{"formula": "cubic barium lead osmium oxide (Ba₂PbOsO₆)", "sg": "Fm3̄m", "case": "P = 3 GPa", "xc": "LDA", "N(E) within ~0.2 eV of EF [states/eV per atom]": 0.580, "DOS spin polarization near EF [%]": 59.95, "largest on-site spin moment [Bohr magnetons]": 1.050}
{"formula": "CuAl2-type Ta₂Ni", "sg": "I4/mcm", "xc": "LDA", "N(E) within ~0.2 eV of EF [states/eV per atom]": 1.015}
{"formula": "MoNi4", "sg": "I4/m", "xc": "WC", "N(E) within ~0.2 eV of EF [states/eV per atom]": 1.016}
{"formula": "hexagonal dicobalt germanide", "sg": "P6₃/mmc", "case": "P = 15 GPa", "xc": "PBE", "N(E) within ~0.2 eV of EF [states/eV per atom]": 0.919}
{"formula": "PtTaRu2", "sg": "Fm-3m", "xc": "PBEsol", "N(E) within ~0.2 eV of EF [states/eV per atom]": 1.297, "⟨vF⟩ [10⁵ m/s]": 3.038}
{"formula": "tetragonal intermetallic W₂MnFe", "sg": "P4/mmm", "case": "in the V₂MnFe lattice", "xc": "PBE", "N(E) within ~0.2 eV of EF [states/eV per atom]": 0.982, "DOS spin polarization near EF [%]": 27.51, "largest on-site spin moment [Bohr magnetons]": 1.484}
{"formula": "TaTi2N3", "sg": "P-6m2", "xc": "PBE", "N(E) within ~0.2 eV of EF [states/eV per atom]": 0.583, "DOS spin polarization near EF [%]": -0.68, "largest on-site spin moment [Bohr magnetons]": 0.426, "Drude ħω_p (rms average over x, y and z) [eV]": 3.182, "ħω_p,ab [eV]": 3.477, "intraband plasma energy for polarisation parallel to the c axis [eV]": 2.488}
{"formula": "rhombohedral intermetallic AgCu₂In", "sg": "R3̄m", "case": "P = 4.5 GPa", "xc": "LDA", "N(E) within ~0.2 eV of EF [states/eV per atom]": 0.257}